When intermetallic ZrAgGa [P-6m2, no. 187] is calculated with PBEsol, the lowest optical phonon at the zone centre (negative if imaginary) is 89.51 cm⁻¹. We ran r2SCAN on ordered Ba0.875Ca0.125O [P-6m2, no. 187] (remark: doubtful: the cell and its end members may not have kept one structure) and found that its energy of mixing from BaO and CaO in the P63/mmc structure is 45.98 meV/atom. When Mg2Y2Cu2As3P [Cm] is calculated with r2SCAN, the formation energy is -1.00 eV per atom. When Ga3AlN3As [Pm, no. 6] (-2.4% (001) biaxial strain) is calculated with r2SCAN, the lattice constant a is 5.345 Å, the lattice constant b is 3.272 Å, the lattice constant c is 6.006 Å, the density is 5.583 g/cm³, the mean distance to the nearest neighbour is 1.983 Å and the shortest distance from As to its first shell of neighbours is 2.277 Å. When FeCuC5N6O [I4mm, no. 107] is calculated with HSE06, the largest spin moment on one atom is 0.797 μB. When Mo2Ge [P4/nmm] is calculated with WC, the density of states within about 0.2 eV of the Fermi level is 0.838 states/eV per atom. When B4As3P [P-43m, no. 215] is calculated with AM05 (remark: doubtful), the mean electronic relative permittivity is 9.739 and the long-wavelength refractive index (mean over directions) is 3.121. When AlNbO4 [C2/c] is calculated with PBEsol, the transverse speed of sound in a polycrystal is 3.258 km/s and the elastic Debye temperature is 516.5 K. When the platinum indium fluoride Pt2InF8 [C2/m, no. 12] (+3% (010) biaxial strain) is calculated with r2SCAN, the lattice constant a is 8.696 Å, the lattice constant b is 6.896 Å, the lattice constant c is 5.961 Å, the density is 6.198 g/cm³, the mean distance to the nearest neighbour is 1.983 Å and the shortest distance from Pt to its first shell of neighbours is 1.929 Å. We ran PBEsol on the copper cobalt sulfide CuCoS2 [P2_1/m, no. 11] and found that its volume is 15.5 Å³ per atom. When AlB2N3 [P3m1, no. 156] (+2% (11-20) biaxial strain) is calculated with LDA, the energy relative to the unstrained cell is 12.99 meV/atom and the mean in-plane stress, positive in tension is 13.88 GPa. We ran HSE06+BSE on Cs3FI2 [P-3m1, no. 164] and found that its refractive index at 589 nm with excitons is 1.851. When Ba2Ir2CoRhB4 [C222, no. 21] is calculated with PBEsol (remark: doubtful: it relaxed to a cell whose proportions differ from the given one's by over 8%), the bulk modulus is 106 GPa. We ran revTPSS on GaNbO4 (gallium niobate) [P2_12_12, no. 18] and found that its computed smallest direct gap is 2.440 eV. When Hf2CuPd [Fm-3m] is calculated with PBEsol, the density is 12.78 g/cm³, the mean distance to the nearest neighbour is 2.812 Å, the lattice constant a is 6.493 Å and the mean distance from the Cu site to its 8 nearest neighbours is 2.812 Å. We ran PBEsol on Ag2PbS3 [Cmc21] (on the lattice of Ag2GeS3) and found that its density of states within about 0.4 eV of the Fermi level is 0.620 states/eV per atom.